With PBE, we obtain for half-Heusler BiPtLu a formation energy per atom of -1.00 eV atom⁻¹.